Formula  Functional  Remark  Result
amorphous Ni64Ir18P18  DFT (r2SCAN)  a learned potential made the glass; this method failed its lab check  κ_total(100 K) 2.50 W/mK; κ_total(150 K) 3.61 W/mK; κ_total(200 K) 4.67 W/mK; κ_total(250 K) 5.71 W/mK; κ_total(400 K) 8.81 W/mK; κ_total(500 K) 10.9 W/mK
melt-quenched amorphous Ni66Si27P7  DFT (r2SCAN)  a learned potential made the glass; some cells are partly ordered; this method failed its lab check  κ_total(100 K) 2.11 W/mK; κ_total(150 K) 3.01 W/mK; κ_total(200 K) 3.84 W/mK; κ_total(250 K) 4.64 W/mK; κ_total(400 K) 7.00 W/mK; κ_total(500 K) 8.55 W/mK
melt-quenched amorphous Zr50B31Al19  DFT (r2SCAN)  a learned potential made the glass; this method failed its lab check  κ_total(600 K) 7.39 W/mK
melt-quenched amorphous W50Ni25P25  DFT (r2SCAN)  a learned potential made the glass; this method failed its lab check  κ_total(600 K) 8.54 W/mK